Simulation summary

PBE run on platinum dialuminide in I4/mmm, ε_biax = -1% in the (001) plane (remark: without LO-TO splitting) finished: highest zone-center phonon frequency = 423 cm-1
MS2 run on InBiPBr, freestanding sheet, +1% in-plane biaxial strain (remark: without LO-TO splitting) finished: highest zone-center phonon frequency = 246 cm-1
PW91 run on LiMg2Ag in Fm-3m, ε = +1.5% along [111], all other strain components zero finished: density of states within about 0.2 eV of the Fermi level = 0.347 states/eV per atom, mean Fermi velocity = 10.25 10⁵ m/s, energy relative to the unstrained cell = 1.176 meV/atom, uniaxial stress, positive in tension = 1.395 GPa
PBEsol run on L11 NiCu in R-3m (remark: doubtful) finished: density of states within about 0.2 eV of the Fermi level = 0.855 states/eV per atom
PET-OMat-S+D3(BJ) (machine-learned potential) run on ZnTiWO6 in Cm, +2% [100] uniaxial strain finished: energy relative to the unstrained cell = 2.170 meV/atom, uniaxial stress, positive in tension = 2.892 GPa
GFN1-xTB (tight binding) run on Mo6AgS8 in R-3 finished: density of states within about 0.4 eV of the Fermi level = 0.768 states/eV per atom
PBEsol run on BiSbTe3, freestanding sheet (remark: doubtful) finished: hole mass (harmonic mean over directions) = 0.474 m_e
LDA run on GaAlAs2 in Cm finished: formation energy = -0.41 eV/atom
PET-OMAD-S (machine-learned potential) run on LiPdO6Cl in P312 finished: lowest optical phonon at the zone centre (negative if imaginary) = 111.1 cm⁻¹
PBE run on PtNi2 in I4/mmm, +0.8% [110] uniaxial strain finished: volume = 12.6 Å³/atom
r2SCAN run on NaFeTaO4 in P4_322 finished: largest spin moment on one atom = 3.620 μB
MACE-MPA-0 (machine-learned potential) run on AgInCr2O8 in I-4 (remark: without LO-TO splitting) finished: highest zone-center phonon frequency = 793 cm-1